Simulation summary

MnBa$_2$S$_3$ in Pnma
functional: r2SCAN+rVV10 and HSE06
max. polar LO freq.: 325 cm⁻¹

AlCr$_4$B$_6$ MAB phase
functional: r2SCAN
high-frequency edge of the phonon DOS: 959 cm⁻¹
DOS-weighted average phonon frequency ω$_{av}$: 489 cm⁻¹
Θ$_D$ from the first moment of the phonon DOS: 938 K
largest phonon band gap: 38 cm⁻¹
zero-point vibrational energy: 91.0 meV/atom
specific heat capacity at constant volume c$_V$ (T = 298 K): 0.590 kJ/(kg K)

ZnCdPt$_2$ in P4/mmm
functional: r2SCAN
remark: without LO-TO splitting
highest phonon wavenumber at q = 0 (without LO–TO splitting): 209 cm⁻¹

MoW$_2$Se$_4$S$_2$ in P3m1
functional: r2SCAN and r2SCAN+rVV10
max. polar LO freq.: 426 cm⁻¹

Ba$_2$N$_2$I in C2/c
functional: r2SCAN+rVV10
phonon contribution to the Helmholtz free energy (T = 50 K): 43 meV/atom
phonon contribution to the Helmholtz free energy (T = 100 K): 38 meV/atom
phonon contribution to the Helmholtz free energy (T = 200 K): 16 meV/atom
phonon contribution to the Helmholtz free energy (T = 298 K): -16 meV/atom
phonon contribution to the Helmholtz free energy (T = 600 K): -154 meV/atom
phonon contribution to the Helmholtz free energy (T = 1000 K): -393 meV/atom

GdKS$_2$ in R$\bar{3}$m, temperature: 300 K
functional: r2SCAN+rVV10
median mean free path (MFP) of heat-conducting phonons: 25 nm
median group velocity of heat-carrying phonons: 2.2 km s⁻¹
median phonon lifetime (heat-carrying modes): 11 ps

Na5Tb4Si4O16F in I-4
functional: r2SCAN
average self-force constant of Na: 44 N/m
average self-force constant of Tb: 257 N/m
average self-force constant of Si: 760 N/m
average self-force constant of O: 277 N/m
average self-force constant of F: 86 N/m

HgMgTe$_2$ in P$\bar{4}$m2
functional: r2SCAN + spin-orbit coupling
remark: The undoped crystal's own electrons and holes change the coefficient by 10 μV/K or more up to 10¹⁸ per cm³ at 900 K, and the second set's often at heavier doping and lower temperature too. Those values hang on the gap, and on giving electrons and holes the same relaxation time. r2SCAN usually makes a gap too narrow. HSE06 gives these bands a gap of 1.13 eV
equilibrium electron-hole pair density of the undoped crystal at 600 K: 4.7e+15 cm^-3
equilibrium electron-hole pair density of the undoped crystal at 900 K: 1.4e+17 cm^-3

Y$_2$OS$_2$ in P2$_1$/c
functional: r2SCAN
ε$_{inf}$: 5.72
ionic dielectric constant: 10.9
optical index n: 2.39
n$_{max}$ − n$_{min}$: 0.082
sub-bandgap reflectance: 0.168
electronic polarisability: 14.1 Å³ per formula unit

BiSb$_7$Te$_{12}$ in C2/m, p-type conduction
functional: HSE06
S (900 K, doping 1e+18 cm⁻³): 59 μV/K
S (900 K, doping 1e+19 cm⁻³): 357 μV/K
S (900 K, doping 1e+20 cm⁻³): 227 μV/K
S (900 K, doping 1e+21 cm⁻³): 84 μV/K

Ca$_2$Ba$_2$SbAsO in I4mm, temperature: 300 K
functional: r2SCAN+rVV10
lattice thermal conductivity (k$_L$): 3.2 W/m·K
isotopically pure lattice thermal conductivity: 3.2 W/m·K
phonon thermal conductivity for a grain size of 100 nm: 2.0 W/m·K
lattice thermal diffusivity α$_L$: 2.3 mm²/s
isochoric heat capacity Cv: 1.38 MJ/(m³ K)
heat-capacity-weighted anharmonic phonon linewidth as a percentage of frequency: 2.4

BaAs2 in Pc
functional: r2SCAN+rVV10 and r2SCAN
elastic constant C$_{44}$: 22.2 GPa
elastic constant C$_{55}$: 24.5 GPa
elastic constant C$_{66}$: 17.7 GPa
elastic constant C$_{15}$: -5.1 GPa
elastic constant C$_{25}$: 1.6 GPa
elastic constant C$_{35}$: -1.5 GPa